[HSE06] intermetallic TaRuFeAl in F-43m, no. 216: calculated band gap = 1.19 eV
[r2SCAN] intermetallic FeCo3Pd3(010) surface in Imm2, no. 44, 5.3 Å slab: calculated band gap = 0.00 eV
[HSE06] GeTiO4 in Pmmm, no. 47: calculated band gap = 3.18 eV
[HSE06] intermetallic ZrRh2(100) surface in Pnma, no. 62, 11.1 Å slab: calculated band gap = 0.00 eV
[HSE06+D3] Bi4Sb2Se4Te5 in Cm, no. 8, sheet, 1L: calculated band gap = 1.09 eV
[WC] CuAgMnSiS4 in I-4, no. 82: calculated band gap = 0.90 eV
[LDA] SrHN(100) surface in Cmcm, no. 63, 12.9 Å slab: calculated band gap = 0.77 eV
[HSEsol] intermetallic Mg3Zr4(001) surface in I4/mmm, no. 139, 16.9 Å slab: calculated band gap = 0.00 eV
[HSE06] SiSn(100) surface in Pnnm, no. 58, hydrogen-terminated film, 12.0 Å thick: calculated band gap = 1.73 eV
[r2SCAN] palladium silver fluoride PdAgF4, (100) film, ~11 Å slab cut parallel to {110} of the tetragonal parent structure, with Br occupying the outermost F sites: calculated band gap = 0.00 eV
[PBEsol] iron aluminum silicide Fe8Al2Si in C2/m, no. 12, (001) face, 5.3 Å slab: calculated band gap = 0.00 eV
[HISS] magnesium cadmium mercury telluride Mg4CdHg5Te10 in C2, no. 5: calculated band gap = 1.51 eV
[mBEEF] NbCrN in P4/nmm: calculated band gap = 0.00 eV
[HSE06] intermetallic AuGa, (10-10) film, ca. 10 Å thick, outermost gallium exchanged for silicon: calculated band gap = 0.00 eV
[PBEsol+DMFT] tantalum nickel phosphide TaNiP in Pnma, no. 62: calculated band gap = 0.00 eV
[PBEsol] hafnium iron nickel silicide HfFeNiSi2 in I-4m2, no. 119, (100) face, 7.4 Å slab: calculated band gap = 0.00 eV